Cs₂SnBr₄I₂ (I4/mmm) by DFT-r2SCAN (remark: doubtful) => hole conductivity effective mass (directional harmonic mean) 1.033 m0
Fr₂PtH₂ (I4/mmm) by MS-PBEl (remark: doubtful) => hole conductivity effective mass (directional harmonic mean) 2.651 m0
PtAsN (P213) by DFT-r2SCAN => hole conductivity effective mass (directional harmonic mean) 0.397 m0
Bi₂Sb₄SeTe₈ (C2/m), sheet, 2 layers by rVV10 => hole conductivity effective mass (directional harmonic mean) 0.222 m0
WMoS₄ (Pc), sheet, 1 layer by MS-PBEl => hole conductivity effective mass (directional harmonic mean) 0.458 m0
Ba₄Ca₅Se₃Te₆ (C2) by DFT-r2SCAN => hole conductivity effective mass (directional harmonic mean) 0.441 m0, energy relative to the composition-weighted average of Ca₃SeTe₂ and Ba₃SeTe₂ in their P3̄m1 forms 53.08 meV atom⁻¹
RbCaH₃ (Pm3̄m) by vdW-DF => hole conductivity effective mass (directional harmonic mean) 1.758 m0, Voigt–Reuss–Hill shear modulus 19.19 GPa, Young's modulus E in the Hill approximation 45.12 GPa, C11 48.07 GPa, C12 10.72 GPa, C44 19.54 GPa
InGaAl₂P₂Sb₂ (Cm) by DFT-r2SCAN => hole conductivity effective mass (directional harmonic mean) 0.241 m0, largest normal-mode wavenumber at the simulation cell's Brillouin-zone center 373.7 1/cm, energy relative to the composition-weighted average of GaAlPSb and InAlPSb in their Cm forms 25.69 meV atom⁻¹
Sn₄PtS₅Se₅ (Cm), sheet, 1 layer by rev-vdW-DF2 => hole conductivity effective mass (directional harmonic mean) 0.469 m0
Ba₂BiI (R3̄m) by r²SCAN-L => hole conductivity effective mass (directional harmonic mean) 0.648 m0
CsKTe₃ (Cmc2₁) by DFT-PBEsol (remark: doubtful) => hole conductivity effective mass (directional harmonic mean) 0.543 m0
Cs₂CdSnTe₄ (I4̄2m) by DFT (LDA) => hole conductivity effective mass (directional harmonic mean) 0.498 m0